DFT results

According to r2SCAN meta-GGA, Zr2InN in R-3m has a Debye temperature from elastic constants of 416.3 K.
At the r2SCAN meta-GGA level, Ba2CdCaSe4 in P2/m (on the lattice of Ba2SrCaSe4) (remark: without LO-TO splitting) shows a maximum zone-center phonon frequency (no LO-TO splitting) of 182 cm-1.
At the vdW-DF3-opt1 level, AsSI in P2_1/m shows a calculated bandgap of 1.22 eV.
According to r²SCAN+SOC, LiCuC2 in P4/mmm has a formation energy from the elements of 0.22 eV/atom.